Simulation summary

Calculations on Fe2Pd7 (P-31m) (constrained to the Fe2Ni7 lattice) with r²SCAN yield a computed E_g of 0.00 eV.